First-principles data

With optB88-vdW, we obtain for Ge substituting for Al (next to 12 Al) in CuAl4 (space group I4/mmm) (1 in 20) a near-Fermi-level density of states (DOS, window half-width ≈ 0.4 eV) of 0.326 states/eV per atom. With HSE06, we obtain for BaSr4Nb4O15 (space group P3m1) a mean atomic volume of 13.5 Å³/atom. Calculations on Ru2SnPb3 (space group Fmm2) with r2SCAN yield a ΔHf of 0.16 eV atom⁻¹. With HSE06, we obtain for Ir3Cu (space group P4/mmm) a c33 of 363.0 GPa, a c44 of 188.1 GPa and a Poisson's ratio (Voigt–Reuss–Hill average) of 0.264. Calculations on Mn5Cr3Co4Ge4 (space group P-43m) with r2SCAN (remark: doubtful) yield an optical reflectance for 589 nm light of 55.60 %, a n(589 nm) of 3.372, an imaginary refractive index (589 nm) of 3.356, a n(193 nm) of 1.828 and an imaginary refractive index (193 nm) of 1.875. With PBEsol, we obtain for a (100) film of Cr5Mn (thickness ≈ 13 Å, indexed as {100} in the underlying cubic cell) (remark: doubtful) a length of lattice vector a of 2.804 Å, a b-axis lattice constant of 5.609 Å, a mean distance to the closest neighbouring atom of 2.401 Å and an out-of-plane distance between the outermost atoms of 11.16 Å. Calculations on CoAg3Al3 (space group R3m) with LDA yield a near-Fermi-level density of states (DOS, window half-width ≈ 0.4 eV) of 0.549 states/eV per atom, a near-EF spin polarization of -24.76 % and a largest local spin magnetic moment μ_spin of 0.833 μB. Calculations on Ba2MgAu6Si (space group R-3m) with SevenNet-0 (machine-learned potential) yield a mean atomic volume of 25.6 Å³/atom. Calculations on a neutral magnesium monovacancy (V(Mg)) in RbMgAuTe2 (space group C2/m) (supercell size: 30 atoms) with SG4 yield a calculated E_gap (HOMO-LUMO) of 0.925 eV. Calculations on HgZn4Se2S2Te (space group Pm) with HSE06 (remark: doubtful: it includes the strain energy of another functional's geometry) yield a formation energy referenced to the R3m phases of HgZn4Se4Te and HgZn4S4Te of 5.802 meV atom⁻¹. With HSE06, we obtain for the YbCuAs2 (100) surface (space group P4/nmm) (5.8 Å thick) a near-Fermi-level density of states (DOS, window half-width ≈ 0.2 eV) of 0.673 states/eV per atom. Calculations on a bismuth-on-tellurium substitution (Bi(Te)) (site 1 of 3) in Cd4Hg4S5Te3 (space group Pm) (1 in every 6 substituted) with r2SCAN+D3(BJ) (remark: doubtful: the moment doesn't fit the electron count, so bands are partly filled on this k-mesh) yield a calculated E_gap (HOMO-LUMO) of 0.000 eV.